crystal  case  method  remark  result
In-Ga-Zn oxide (amorphous, 2:3:1 metal atomic ratio)  O atom (bonded to 2 In, 1 Ga and 1 Zn at 1.86 to 2.45 Å), defect-free, quenched sample 8  LAK on r²SCAN geometries  such values missed their lab check; a learned potential made the glass  ¹⁷O QCC (C_Q) -1.11 MHz
amorphous In-Ga oxide (In:Ga = 2:1)  O atom (bonded to 3 In and 1 Ga at 1.99 to 2.25 Å), defect-free, quenched sample 4  r²SCAN with semicore states  such values missed their lab check; a learned potential made the glass  ¹⁷O QCC (C_Q) 2.52 MHz
gallium zinc oxide (amorphous, 5 Ga per 1 Zn)  O atom (bonded to 2 Ga and 1 Zn; 1.67 Å from the defect) at interstitial H (charge -1; as a hydroxyl; nearest metals Ga at 2.4 Å, Ga at 2.6 Å, Zn at 2.6 Å, Ga at 2.7 Å and Zn at 2.9 Å)  DFT-r2SCAN  such values missed their lab check; a learned potential made the glass; metals trap two of the electrons; includes a lasting rearrangement of the glass; the sign means little, as η is near 1  ¹⁷O QCC (C_Q) 3.76 MHz; quadrupolar asymmetry 0.99
amorphous In-Ga oxide (In:Ga = 1:2)  O atom (bonded to 3 Ga; 3.39 Å from the defect) at interstitial H (charge +1; as a hydroxyl; nearest metals Ga at 2.6 Å, Ga at 2.6 Å, Ga at 2.7 Å, Ga at 3.1 Å and In at 3.3 Å)  HSE06 on r²SCAN geometries  such values missed their lab check; a learned potential made the glass; includes a lasting rearrangement of the glass  ¹⁷O QCC (C_Q) 5.77 MHz
In-Ga-Zn oxide (amorphous, 2:1:3 metal atomic ratio)  O atom (bonded to 2 In, 1 Ga and 1 Zn at 1.87 to 2.21 Å), defect-free, quenched sample 3  LAK on r²SCAN geometries  such values missed their lab check; a learned potential made the glass; the sign means little, as η is near 1  ¹⁷O QCC (C_Q) 1.67 MHz
a-Ga2O3  O atom (bonded to 3 Ga; 2.83 Å from the defect) at an O vacancy (charge 0; the missing O was bonded to 3 Ga; nearest metals Ga at 1.4 Å, Ga at 1.7 Å, Ga at 2.5 Å, Ga at 3.3 Å and Ga at 3.4 Å)  DFT-r2SCAN  such values missed their lab check; a learned potential made the glass  ¹⁷O QCC (C_Q) 6.66 MHz; quadrupolar asymmetry 0.36
amorphous Ga-Zn oxide (Ga:Zn = 1:5)  O atom (bonded to 4 Zn; 3.14 Å from the defect) at an O vacancy (charge 0; the missing O was bonded to 1 Ga and 2 Zn; nearest metals Zn at 1.6 Å, Zn at 1.6 Å, Ga at 2.4 Å, Zn at 2.7 Å and Zn at 2.8 Å)  DFT-r2SCAN  such values missed their lab check; a learned potential made the glass  ¹⁷O QCC (C_Q) -2.43 MHz; quadrupolar asymmetry 0.57
amorphous In-Ga oxide (In:Ga = 1:1)  O atom (bonded to 1 In and 2 Ga at 1.88 to 2.15 Å), defect-free, quenched sample 6  LAK on r²SCAN geometries  such values missed their lab check; a learned potential made the glass  ¹⁷O QCC (C_Q) 5.35 MHz
gallium zinc oxide (amorphous, 1 Ga per 2 Zn)  O atom (bonded to 1 Ga and 2 Zn; 3.43 Å from the defect) at interstitial H (charge -1; as H on metal; nearest metals Zn at 1.7 Å, Ga at 1.8 Å, Ga at 2.7 Å, Zn at 2.8 Å and Zn at 3.0 Å)  LAK on r²SCAN geometries  such values missed their lab check; a learned potential made the glass; usually not the lowest form at this charge; includes a lasting rearrangement of the glass; the sign means little, as η is near 1  ¹⁷O QCC (C_Q) 2.74 MHz
indium zinc oxide (amorphous, 2 In per 1 Zn)  O atom (bonded to 2 In and 2 Zn; 2.13 Å from the defect) at interstitial H (charge +1; as a hydroxyl; nearest metals Zn at 2.4 Å, In at 2.6 Å, Zn at 2.8 Å, In at 2.9 Å and In at 2.9 Å)  DFT-r2SCAN  such values missed their lab check; a learned potential made the glass  ¹⁷O QCC (C_Q) 3.69 MHz; quadrupolar asymmetry 0.71
In-Ga-Zn oxide (amorphous, 1:3:6 metal atomic ratio)  O atom (bonded to 1 In, 1 Ga and 1 Zn; 2.56 Å from the defect) at interstitial H (charge -1; as a hydroxyl; nearest metals Zn at 2.5 Å, Zn at 2.6 Å, In at 2.7 Å, In at 2.8 Å and In at 3.1 Å)  DFT-r2SCAN  such values missed their lab check; a learned potential made the glass; metals trap two of the electrons, and in HSE06 such forms are almost never as stable as charge +1  ¹⁷O QCC (C_Q) 6.20 MHz; quadrupolar asymmetry 0.62
In-Ga-Zn oxide (amorphous, 4:1:1 metal atomic ratio)  O atom (bonded to 4 In; 2.99 Å from the defect) at interstitial H (charge +1; as a hydroxyl; nearest metals Ga at 2.6 Å, In at 2.6 Å, In at 2.8 Å, In at 3.0 Å and In at 3.3 Å)  LAK on r²SCAN geometries  such values missed their lab check; a learned potential made the glass; the structure isn't a minimum in HSE06; includes a lasting rearrangement of the glass  ¹⁷O QCC (C_Q) 2.61 MHz
indium gallium oxide (amorphous, 3 In per 1 Ga)  O atom (bonded to 3 In and 1 Ga; 3.72 Å from the defect) at interstitial H (charge -1; as a hydroxyl; nearest metals Ga at 2.3 Å, In at 2.6 Å, In at 2.8 Å, Ga at 3.0 Å and In at 3.3 Å)  LAK on r²SCAN geometries  such values missed their lab check; a learned potential made the glass; the structure isn't a minimum in HSE06; it may ionize in a larger cell; metals trap two of the electrons, and in HSE06 such forms are almost never as stable as charge +1; includes a lasting rearrangement of the glass  ¹⁷O QCC (C_Q) -4.06 MHz
amorphous In-Ga-Zn oxide (In:Ga:Zn = 5:1:6)  O atom (bonded to 1 In and 2 Zn; to 2 In and 2 Zn without the defect; 3.43 Å from the defect) at an O vacancy with one H 2.6 Å away (charge -1; as H on metal; the missing O was bonded to 2 In and 2 Zn; the metals nearest to the vacant site are In at 1.6 Å, In at 1.9 Å, Zn at 2.6 Å, Zn at 2.7 Å and Zn at 2.9 Å)  HSE06 on r²SCAN geometries  such values missed their lab check; a learned potential made the glass; it may ionize in a larger cell; metals trap two of the electrons, and in HSE06 such forms are almost never as stable as charge +1  ¹⁷O QCC (C_Q) 4.34 MHz
amorphous In-Zn oxide (In:Zn = 1:2)  O atom (bonded to 1 In and 2 Zn; 1.42 Å from the defect) at interstitial H (charge +1; as a hydroxyl; nearest metals Zn at 2.4 Å, Zn at 2.4 Å, Zn at 2.5 Å, Zn at 2.6 Å and In at 2.6 Å)  HSE06 on r²SCAN geometries  such values missed their lab check; a learned potential made the glass  ¹⁷O QCC (C_Q) 2.59 MHz
In-Ga-Zn oxide (amorphous, 3:1:1 metal atomic ratio)  O atom (bonded to 2 In, 1 Ga and 1 Zn; 2.35 Å from the defect) at an O vacancy holding one H (charge -1; as H on metal; the missing O was bonded to 3 In and 1 Ga; nearest metals Ga at 1.6 Å, In at 1.8 Å, In at 2.3 Å, In at 2.7 Å and In at 3.4 Å)  DFT-r2SCAN  such values missed their lab check; a learned potential made the glass; metals trap two of the electrons, and in HSE06 such forms are almost never as stable as charge +1  ¹⁷O QCC (C_Q) 1.63 MHz; quadrupolar asymmetry 0.55
amorphous In-Ga oxide (In:Ga = 1:5)  O atom (bonded to 3 Ga at 1.82 to 1.92 Å) (the lower in coupling of 2 such), defect-free, quenched sample 8  r²SCAN with semicore states  such values missed their lab check; a learned potential made the glass  ¹⁷O QCC (C_Q) 4.91 MHz
gallium zinc oxide (amorphous, 2 Ga per 1 Zn)  O atom (bonded to 2 Ga and 1 Zn at 1.85 to 1.94 Å), defect-free, quenched sample 4  LAK on r²SCAN geometries  such values missed their lab check; a learned potential made the glass  ¹⁷O QCC (C_Q) 5.32 MHz
gallium zinc oxide (amorphous, 1 Ga per 1 Zn)  O atom (bonded to 3 Ga at 1.87 to 1.94 Å), defect-free, quenched sample 4  r²SCAN with semicore states  such values missed their lab check; a learned potential made the glass  ¹⁷O QCC (C_Q) 5.29 MHz
In-Ga-Zn oxide (amorphous, 3:2:1 metal atomic ratio)  O atom (bonded to 1 In, 1 Ga and 2 Zn; 3.55 Å from the defect) at an O vacancy holding two H (charge 0; as two H on metals; the missing O was bonded to 2 In, 1 Ga and 1 Zn; nearest metals Zn at 1.7 Å, Ga at 2.0 Å, In at 2.8 Å, In at 2.8 Å and In at 3.2 Å)  DFT-r2SCAN  such values missed their lab check; a learned potential made the glass; includes a lasting rearrangement of the glass  ¹⁷O QCC (C_Q) -2.30 MHz; quadrupolar asymmetry 0.74
reduced-density amorphous InGaZnO4 (ρ = 5.24 g cm⁻³)  O atom (bonded to 2 In and 2 Zn; to 1 In, 1 Ga and 2 Zn without the defect; 3.17 Å from the defect) at an O vacancy with one H 4.2 Å away (charge -1; as H on metal; the missing O was bonded to 2 In and 1 Zn; the metals nearest to the vacant site are In at 1.6 Å, In at 1.8 Å, Zn at 2.2 Å, Zn at 2.6 Å and In at 3.4 Å)  HSE06 on r²SCAN geometries  such values missed their lab check; a learned potential made the glass; metals trap two of the electrons, and in HSE06 such forms are almost never as stable as charge +1  ¹⁷O QCC (C_Q) 2.46 MHz
In-Ga-Zn oxide (amorphous, 1:2:1 metal atomic ratio)  O atom (bonded to 1 In and 2 Ga at 1.82 to 2.10 Å) (the 2nd highest in coupling of 3 such), defect-free, quenched sample 5  LAK on r²SCAN geometries  such values missed their lab check; a learned potential made the glass  ¹⁷O QCC (C_Q) 5.17 MHz
indium zinc oxide (amorphous, 5 In per 1 Zn)  O atom (bonded to 3 In and 1 Zn; 3.98 Å from the defect) at interstitial H (charge -1; as a hydroxyl; nearest metals Zn at 2.3 Å, Zn at 2.6 Å, In at 2.7 Å, In at 2.7 Å and In at 3.0 Å)  LAK on r²SCAN geometries  such values missed their lab check; a learned potential made the glass; it may ionize in a larger cell; metals trap two of the electrons, and in HSE06 such forms are almost never as stable as charge +1; includes a lasting rearrangement of the glass  ¹⁷O QCC (C_Q) 1.82 MHz
In-Ga-Zn oxide (amorphous, 1:4:1 metal atomic ratio)  O atom (bonded to 1 In, 1 Ga and 1 Zn; 3.05 Å from the defect) at an O vacancy with one H 2.6 Å away (charge -1; as H on metal; the missing O was bonded to 1 In and 2 Ga; the metals nearest to the vacant site are Ga at 1.4 Å, In at 1.9 Å, Ga at 2.1 Å, Zn at 3.1 Å and Ga at 3.4 Å)  DFT-r2SCAN  such values missed their lab check; a learned potential made the glass; metals trap two of the electrons, and in HSE06 such forms are almost never as stable as charge +1  ¹⁷O QCC (C_Q) 5.07 MHz; quadrupolar asymmetry 0.37